1. Si(100)-(2×1) with the dangling bond of each dimer atom saturated by H, band of the bend of SiH bonded to Ru and three Si (the higher in wavenumber of 2 such; one mode per cell) at the reacting site after the step Si-H* + RuCp2 → Si-Ru(C5H5)* + CpH, computational cell 1.2 nm² in area: DFT-PBEsol (remark: the product may have lower forms) harmonic wavenumber 715 cm-1
2. ferroelectric orthorhombic HfO₂, O vacancy, charge +1, spin 1/2, on the O site with 3 Hf at a mean 2.10 Å, about C1 symmetry, nucleus: Hf with 6 O at 2.10 to 2.20 Å, with the most spin: r2SCAN on HSE06 geometries (remark: the electron may be partly the host's own) net spin on the atom (in its Voronoi cell) 0.254 electrons
3. amorphous Ga-Zn-O with Ga:Zn = 1:2, O atom (neighbours Ga at 1.84 Å (which has 4 O), Zn at 1.94 Å (4 O), Zn at 2.04 Å (4 O); 2.88 Å from the defect) at an O vacancy (charge +1; the missing O was bonded to 1 Ga and 2 Zn; nearest metals Ga at 1.7 Å, Zn at 2.0 Å, Zn at 2.3 Å, Ga at 3.2 Å and Ga at 3.5 Å): DFT-r2SCAN (remark: a learned potential made the glass; this form is never the stable one in HSE06) net s spin on the atom (in its PAW sphere) 0.007 electrons, net p spin on the atom (in its PAW sphere) 0.045 electrons
4. the gas-phase reaction SiCl3(StBu) → SiCl3(SH) + Me2C=CH2: PBE0-D3(BJ) (remark: not checked against measurements) reaction enthalpy at 298 K 86.4 kJ/mol, reaction entropy at 298 K and 1 bar 189 J/(mol K)
5. decomposition of *HCOOH to *HCO and *OH on CO-modified Ru(0001) (CO coverage 9.8 nm⁻²), slab area 1.02 × 10⁻¹⁴ cm² per cell: optB88-vdW//rev-vdW-DF2 (remark: not checked against measurements) reaction energy (each species adsorbed separately) 0.06 eV
6. Ti-site co-substituted CaTiO₃ perovskite (1 Sc + 1 Nb, 8-f.u. cell), minimum-energy configuration among those sampled, fully optimized, P1 symmetry, a ≤ b ≤ c in pseudocubic notation: r2SCAN+rVV10 (remark: this method missed its lab check; the cell is polar, so this may be a frozen ferroelectric's response) soft-mode frequency along a 50 cm-1, soft-mode frequency along b 50 cm-1, soft-mode frequency along c 70 cm-1, soft-mode share of the ionic permittivity along a 0.63, soft-mode share of the ionic permittivity along b 0.20, soft-mode share of the ionic permittivity along c 0.14
7. a-InGaZnO₄ obtained at a quenching rate of 3 K ps⁻¹, Ga atom (bonded to 4 O; 3.81 Å from the defect) at an O vacancy (charge 0; the missing O was bonded to 2 In and 1 Ga; nearest metals Ga at 1.5 Å, In at 1.8 Å, In at 2.4 Å, Zn at 3.2 Å and Zn at 3.2 Å): LAK on r2SCAN geometries (remark: such values missed their lab check; a learned potential made the glass) quadrupole coupling C_Q of ⁷¹Ga 22.8 MHz
8. hydroxylated monoclinic ZrO2(-111), with 4.5 bridging OH per nm², HfCl4 adsorbed on a full inhibitor layer of (dimethylamino)trimethylsilane (bound by SiMe3(NMe2) + H* → SiC3H9* + C2H7N; 3.0 per nm²), less one molecule per cell,, 1.33 nm² cell, gas at 10 Pa: transition-state theory on HSE06-D3(BJ)//r2SCAN+rVV10 (remark: not checked against measurements; with estimated vibrations) log10 of the equilibrium fractional coverage by the intact molecule, ignoring reactions (250 °C) 0.0
9. AlCo (Pm3̄m), tensile loading in the [111] direction, uniaxial stress state: DFT-r2SCAN (remark: run without spin, though a magnetic state lies lower at the highest stress) strain energy (at 30% tensile strain) 508.9 meV/atom, strain energy (at 32.5% tensile strain) 560.1 meV/atom
10. splitting of C₂H₅* into co-products CH₃* and CH₂* on the (211) face of rhodium: RPBE//rev-vdW-DF2 (remark: not checked against measurements) reaction energy (each species adsorbed separately) 0.01 eV
11. β-Si3N4(0001) with 6.0 NH2 and 6.0 NH per nm², band of the twist of NH2 bonded to two Si (mixed with the Mo-N stretch of N bonded to Mo and Si; Si-N stretch of N bonded to Mo and Si; the lower in wavenumber of 2 such; one mode per cell) at the reacting site after the step N-MoF5* + N2H4 → N-MoF4(NHNH2)* + HF (earlier: MoF6 binds at N-H and loses F as HF; one surface proton had also moved), 1.5 nm² cell: r2SCAN+rVV10 (remark: the product may have lower forms) share of the named motion in the band 44 %
12. clean (111) facet of bixbyite-structured In₂O₃, C atom (in C2H6N; bonded to 3 H and N; one of 2 alike) of the adsorbed product of the step SiMe3(NMe2) → SiMe3* + NMe2*, adsorbate coverage of 0.56 per nm²: PBEsol ΔSCF on r2SCAN+rVV10 geometries (remark: not checked against measurements; the product may have lower forms) core-level C 1s binding-energy shift (relative to C bonded to 3 H and N in gaseous SiMe3(NMe2)) -0.77 eV